Calculations on Lu1 Mn1 Si2 (I4$_{1}$/amd, no. 141) with DFT-r2SCAN yield a max. atomic moment of 2.34 Bohr magnetons, a magnetisation μ$_{0M}$ of 0.39 T, an absolute DOS spin polarization at E$_{F}$ of 7 % and a min(E$_{non}$-FM) − E$_{FM}$ of 0.0 meV per magnetic atom. With r2SCAN+U, we obtain for F12 Mg3 Ni2 (R3, no. 146) (remark: the magnetic order is undecided) a max. atomic moment of 1.75 Bohr magnetons, a magnetisation μ$_{0M}$ of 0.12 T and a min(E$_{non}$-FM) − E$_{FM}$ of 0.0 meV per magnetic atom. With DFT-r2SCAN, we obtain for Mo2 Ni1 P2 Ru1 (P$\bar{6}$2m, no. 189) a ħω_p (minimum over directions) of 1.02 eV, a highest Drude plasma frequency along any direction of 1.62 eV, an rms group velocity of electrons at the Fermi energy of 1.25 10⁵ m/s, a resistivity × mean free path (ρλ) of 32.8 10⁻¹⁶ Ω m², a resistivity × electron MFP, best axis of 26.0 10⁻¹⁶ Ω m² and a ρλ along the worst axis of 68.7 10⁻¹⁶ Ω m². Calculations on CuFeCl6 (P-1) with r2SCAN+U+rVV10 (remark: the magnetic order is undecided) yield a net magnetization of 0.38 Bohr magnetons per atom. With DFT-HSE06, we obtain for Al2 Ba1 Te4 (P4/nbm, no. 125) a calculated band-gap energy of 2.33 eV. Calculations on Mn1 O6 Ru1 Sc1 (P312, no. 149) with DFT-r2SCAN yield a net magnetization of 0.00 Bohr magnetons per atom. Calculations on Au2 In3 Li1 Lu3 (P$\bar{6}$2m, no. 189) with DFT-r2SCAN yield a D$_{calc}$ of 11.00 g/cm3, an energy relative to the most stable decomposition products of -23 meV per atom, an E$_{coh}$ of 3.88 eV per atom and a total DOS at the Fermi energy of 0.36 per eV per atom. Calculations on Cl6 N1 Na3 (P$\bar{1}$, no. 2) with DFT-r2SCAN yield an average volume per atom of 23.9 Å³ per atom. Calculations on Ga2 Pt1 Y1 (P6$_{3}$/mmc, no. 194) with DFT-r2SCAN yield an average volume per atom of 18.9 Å³ per atom. With the learned potential PET-MAD, at its own relaxed structure and not DFT's, we obtain for As1 Mg1 Pd1 (P6$_{3}$/mmc, no. 194) a V$_{0}$ (MLIP-relaxed structure) of 17.43 Å³ per atom, an E$_{f}$ (MLIP energies, MLIP-relaxed geometries) of -0.488 eV per atom and a ΔE$_{MLIP}$ vs. competing phases (all phases MLIP-relaxed) of 152 meV per atom. Calculations on Mg1 N2 Sn1 (Pna2$_{1}$, no. 33) with DFT-r2SCAN yield an average volume per atom of 13.9 Å³ per atom. With r2SCAN+U, we obtain for NaLiFeO3 (Fdd2) a D$_{calc}$ of 3.80 g/cm3. Calculations on As1 Ta4 Te5 (C2/m, no. 12) with r2SCAN+rVV10 yield a D$_{calc}$ of 9.31 g/cm3, an energy relative to the most stable decomposition products of 64 meV per atom, an E$_{coh}$ of 5.30 eV per atom and a total DOS at the Fermi energy of 0.41 per eV per atom. Calculations on BaCa(SO4)2 (P321) with DFT-r2SCAN yield an average volume per atom of 15.7 Å³ per atom. With DFT-r2SCAN, we obtain for Ca1 Rh1 Si3 (Cmmm, no. 65) a D$_{calc}$ of 4.18 g/cm3, an E$_{coh}$ of 4.89 eV per atom and a total DOS at the Fermi energy of 0.381 per eV per atom. With DFT-r2SCAN, we obtain for LiEu2N (P-3m1) an enthalpy of formation of -0.66 eV per atom.